Calculated properties

La3FeNiAu2 (Cm, monoclinic) / hybrid DFT (HSE06) (remark: not the ground state) / theoretical bandgap 0.00 eV